Computed values

WMo4S4Se6, Br substituting for Se (site 1 of 6) in a sheet, 1 in 12 by HSE06 -> calculated width of the largest electronic gap close to EF 1.348 eV, calculated energy gap between occupied and unoccupied states 0.000 eV
Ca2Pt4Al3Si (space group P-4m2) by HSE06 -> average DOS within approximately ±0.4 eV of the Fermi level 0.374 states/eV per atom